Computed values

- ferroelectric orthorhombic hafnia, W incorporated on the Hf sublattice (WHf), charge -3, spin 1/2, about C1 symmetry, nucleus: O with 3 Hf at 2.03 to 2.15 Å, 3.11 Å from the atom with the most spin: HSE (remark: the electron may be partly the host's own) net p spin on the atom (in its PAW sphere) 0.015 electrons